gaseous SbMe2(NH2); PBE0-D3(BJ); shortest Sb-C bond in the coordination sphere of the central atom: 2.147 Å; r$_{max}$(Sb–C), central atom to ligand: 2.159 Å; r(Sb-N) between the central atom and the ligand: 2.039 Å; IAO net atomic charge on the central antimony atom: 0.89 e; atoms-in-molecules (AIM) charge of the central Sb atom: 1.27 e